At the HSE06 level, Hf₄ZrC₂N₃(1 1 0) surface [#107] (6.8 Å film) shows a theoretical bandgap energy of 0.00 eV. According to HSE06, Ta₂NbMo₃(1 1 0) surface [#123] (4.5 Å film) has a theoretical bandgap energy of 0.00 eV. According to HSE06, CsRb₂Ag₃Sb₂ [#166] has a theoretical bandgap energy of 1.81 eV. According to HSE06, the (10-10) surface of Ta2AlC MAX phase [P63/mmc] (8.0 Å film) has a theoretical bandgap energy of 0.00 eV. In the lab, bulk Ta2AlC (211 MAX phase, P63/mmc) shows a band gap of 0 eV (a metal, no gap). According to PBEsol, Ba2LiCuAs2 [Amm2] (remark: doubtful: the gap is so narrow that the bands may be crossed or inverted) has a theoretical bandgap energy of 0.02 eV. At the r²SCAN+D3(BJ) level, ordered Hf₀.₅Ti₀.₅Se₂ [#10] (remark: doubtful: the gap is so narrow that the bands may be crossed or inverted) shows a theoretical bandgap energy of 0.09 eV. According to HSE06+D3(BJ), ordered W₀.₄Mo₀.₆S₀.₄Se₁.₆ [#8] has a theoretical bandgap energy of 1.41 eV. According to HSE12s, LaTiGe(1 0 0) surface [#129] (4.1 Å film) has a theoretical bandgap energy of 0.00 eV.